First-principles data

With HSE06@PBE, we obtain for a sheet of PtPdSe2S2 [Pc] (2 layers) a valence band maximum below the vacuum level of 5.73 eV.